RuCl4* + Zn* → RuCl3* + ZnCl* over Ru(0001) at an Zn precoverage of 15.7 per nm², lateral cell area: 1.02 nm² | RPBE//rev-vdW-DF2 (remark: the path's real top is probably higher; the clean surface's value is doubtful; the barrier may be too low, as DFT didn't follow the whole path; only an estimate, as no saddle converged; the top lies below the separated reactants or products) | transition-state destabilization relative to the clean surface, both energies referenced to the gas (positive = less stable) 2.53 eV